DFT results

- LaPt5 (space group No. 160): rVV10 density of states within about 0.4 eV of the Fermi energy 0.942 states/eV per atom
- NaAgZn2F6 (space group No. 123): DFT-r2SCAN effective mass of electrons 0.54 m₀
- K2GeBr6 (space group I4/m), on the lattice of K2GeCl6: SevenNet-l3i5 (machine-learned potential) VRH shear modulus G 6.13 GPa, isotropic Young's modulus in the Voigt–Reuss–Hill (VRH) scheme 17.24 GPa, C11 43.39 GPa, C12 17.06 GPa, C13 29.37 GPa, C33 36.73 GPa
- TbPtAs (space group P42/mmc): DFT-PBEsol total magnetic moment per atom 2.0 Bohr magnetons per atom
- Hf2MnRh (space group No. 123): DFT-r2SCAN atomic volume 16 A^3/atom
- Bi2SeO6 (space group No. 68): DFT-r2SCAN atomic volume 14 A^3/atom
- HfZrSTeSe2 (space group No. 6): r2SCAN+D3(BJ) a-axis lattice constant 6.356 Å, unit-cell edge length b 3.786 Å, lattice constant c 6.562 Å, crystal density 6.178 g/cm³, average nearest-neighbor distance ⟨dNN⟩ 2.636 Å, angle β between the conventional lattice vectors a and c 91.05 deg
- Eu2Zn2SiGe (space group No. 187): DFT-PBEsol a-axis lattice constant 4.231 Å, lattice constant c 8.146 Å, crystal density 7.041 g/cm³, average nearest-neighbor distance ⟨dNN⟩ 2.685 Å
- K2PdF3Br (space group No. 38): DFT (LDA) (remark: doubtful: it includes the strain energy of another functional's geometry) E_form -2.1 eV atom⁻¹
- C5H8Cl8V2O5 (space group No. 14): rVV10 calculated band gap 1.0 eV
- Ag4CuIn3 (space group No. 156), +1.6% equibiaxial strain in (11-20): PET-OMat-S (machine-learned potential) atomic volume 20 A^3/atom
- Rh5Pd4 (space group No. 139): MACE-MPA-0 (machine-learned potential) lowest Γ-point phonon frequency excluding acoustic modes (imaginary reported as negative) 115.6 1/cm